formula; symmetry; theory; mean voltage with Li down to 0.05 V [V]; capacity for Li down to 0.05 V [mAh/g]; change of volume with Li down to 0.05 V [%]
rhombohedral Ta₂Mo₂O₁₁; #166; r2SCAN+rVV10; 1.29; 808; 43
tetragonal Ta₂O₃; #83; r2SCAN+rVV10; 0.79; 392; 80
thiospinel CuZr₂S₄; -; r2SCAN; 0.96; 573; 72